| Crystal | Symmetry | System | Theory | Remark | Result |
|---|---|---|---|---|---|
| aluminum nitride | - | N_i-Zr_Al complex, charge +1, spin 1/2, about C1 symmetry, nucleus: Zr with 6 N at 2.03 to 2.66 Å, part of the defect, 2.06 Å from the atom with the most spin | HSE06 hybrid DFT | - | ⁹¹Zr nuclear quadrupole coupling constant (NQCC) 43.0 MHz; EFG asymmetry (Vxx − Vyy)/Vzz 0.56; net spin within the atom's Voronoi cell -0.013 electrons; s-orbital spin population in the atom's PAW sphere -0.002 electrons; p-projected spin magnetization within the atom's PAW sphere 0.001 electrons; integrated d spin density inside the atomic PAW sphere -0.015 electrons |
| single Co atom adsorbed on the Cu(100) surface at 1/4 ML O coverage | - | - | transition-state theory on PBEsol | not checked against measurements; the search for paths was incomplete; a saddle lies slightly off the traced path; the added element's arrangement is assumed; the prefactor is assumed, and may be tenfold off | hop frequency per pathway in the easiest direction at 25 °C 3.3e-11 s⁻¹; hop frequency per pathway in the easiest direction at 100 °C 2e-06 s⁻¹; hop frequency per pathway in the easiest direction at 250 °C 0.59 s⁻¹; hop frequency per pathway in the easiest direction at 400 °C 690 s⁻¹ |
| clean (110) surface of molybdenum | - | band of the symmetric Mo-Si stretch of SiH bonded to three Mo (one mode per cell) at the reacting site before the step SiH3* → SiH2* + H* (earlier: SiH4 dissociates at its bond to H), 1.1 nm² cell | rev-vdW-DF2 | not checked against measurements | out-of-plane IR intensity per cell 2.2 km/mol |
| the reaction Ru(acac)2(CO)2* → Ru(acac)(CO)2* + acac* on Ru(10-15) precovered with 5.9 Si per nm² | - | 1.69 nm² cell, acac: acetylacetonate | RPBE//rev-vdW-DF2 | the clean surface was searched harder than the layer; DFT didn't follow the whole path; the clean surface's value is doubtful; it binds differently on the clean surface | ΔETS relative to the clean surface (gas-phase reference for both) 1.29 eV |
| a 6-atom Zn cluster on bare wurtzite ZnO(10-10) | - | lowest heaped or upright form | r2SCAN+rVV10 | - | min. d(Zn–Zn), intracluster 2.39 Å; min. distance to a surface oxygen atom 1.93 Å; overall charge state of the cluster from Bader charge analysis 1.28 e; Hirshfeld-partitioned net spin moment on the supported cluster 0.0 Bohr magnetons; binding energy of the cluster to the surface, relative to the free cluster in the same frozen geometry (positive if bound) 6.08 eV |
| h-boron nitride | P63/mmc, no. 194 | V_N-Mg_B complex, at the measured lattice, charge -1, spin 1/2, about Cs symmetry, nucleus: N with 3 B at 1.43 to 1.46 Å, 1.46 Å from the atom with the most spin, mean of 2 alike | r2SCAN on HSE06 geometries | - | ¹⁴N nuclear quadrupole coupling constant -0.46 MHz; net spin within the atom's Voronoi cell 0.007 electrons |
| hydrogen-terminated silicon (110) with one Si-H bond per top-layer atom | - | etch step H2O2(g) → H2O (near the surface, with no covalent bond to it) + O (on the site's own Si and its neighbour Si), with the surface's Si-Si (the named bond) parted (the first reaction of H2O2 near the Si-Si chain bond of (*Si)(*SiH)2Si(OH)), 1.25 nm² cell | r2SCAN+rVV10 | not checked against measurements | adsorption energy of the pre-reaction complex (negative if exothermic) -0.42 eV; reaction energy from separated reactants to product -5.14 eV |
| extra iridium atom in amorphous SiO2 with an OH content of one group per six Si atoms | - | charge +1, Fermi level at mid-gap, mean over cells' lowest sites | DD-PBE0 on r2SCAN geometries | not checked against measurements; the glass is a bond-switching model; the glass settled further in some cells; this method may prefer other sites | formation energy with μ_Ir set to the energy of an isolated Ir atom -1.93 eV |
| magnesium oxide | - | Na_Mg-Na_Mg complex, charge 0, spin 1, about D2h symmetry, nucleus: Mg with 6 O at 2.07 to 2.20 Å, 4.5 Å from the atom with the most spin, mean of 4 alike | HSE06 hybrid DFT | HSE06, which gave the structure, may spread the hole too far | ²⁵Mg nuclear quadrupole coupling constant 3.56 MHz; EFG asymmetry (Vxx − Vyy)/Vzz 0.21; net spin within the atom's Voronoi cell 0.001 electrons |
| single H2 molecule in an interstitial position in amorphous InGaZnO4 | - | mean over sites beside voids | HISS + transition-state theory with r2SCAN prefactors | a learned potential made the glass; not checked against measurements | log10(Γ/s⁻¹) for H2 site-to-site hopping via the lowest barrier, q = 0, T = 100 °C 1.4; log10(Γ/s⁻¹) for H2 site-to-site hopping via the lowest barrier, q = 0, T = 250 °C 4.6; log10(Γ/s⁻¹) for H2 site-to-site hopping via the lowest barrier, q = 0, T = 400 °C 6.4 |
| C vacancy with added 2 H near the interface of nitrided SiO2 on the polar faces of 4H-SiC | - | 3.8 Å into the 4H-SiC from interface 1, the Si face, (0001), of 4H-SiC against nitrided SiO2 | HISS | one site in one model; not checked against measurements | reaction energy ΔE for passivation with H2 molecules as the atom reservoir (ΔE < 0 if exothermic, EF at midgap in 4H-SiC) -0.39 eV |
| hydroxylated rutile SnO2(110) (OH_t 4.7 nm⁻², OH_br 4.7 nm⁻²) | - | Si atom (in Cl5Si2; bonded to 2 Cl and Si, and to O of the surface) of the adsorbed product of the step O-H* + Si2Cl6 → O-Si(SiCl3)Cl2* + HCl (SiCl3 = trichlorosilyl), coverage 0.78 per nm² | HSE06 ΔSCF on r2SCAN+rVV10 geometries | not checked against measurements; the product may have lower forms | Si 2p3/2 core-level shift (CLS) from the line of Si with bonds to 3 Cl and to Si in gas-phase Si2Cl6 -1.73 eV |